vdW-DF-C09 predicts that PtIn5(110) surface (space group I4/mcm, no. 140) (d_slab = 3.5 Å) has a work function of 3.91 eV.

DFT (r2SCAN) predicts that PdAu6In2(001) surface (space group C2/m, no. 12) (d_slab = 8.0 Å) has a work function of 4.96 eV.

DFT-PBEsol predicts that the (110) surface of TiAu3Zn2 (space group P4/mmm) (8.6 Å film) has a work function of 4.60 eV.

DFT (r2SCAN) predicts that Cu3Au-type NbIr3(311) surface (d_slab = 5.9 Å) has a work function of 4.57 eV.